| Crystal | Symmetry | Functional | Remark | Largest atom-resolved magnetic moment [μ_B] | Saturation magnetization [T] | Energy of the lowest non-ferromagnetic order relative to the ferromagnetic state [meV per magnetic atom] |
|---|---|---|---|---|---|---|
| Nb3FeNd2Ca2O14 | P2/c | r²SCAN+U | 4f moments left out | 4.03 | 0.00 | -8 |